Computed values

Within GLLB-SC, Si2GeO6 (#5) ((001) biaxial strain, ε = +1.6%) (remark: doubtful) is found to have a hole effective mass (harmonic mean over directions) of 3.866 m_0.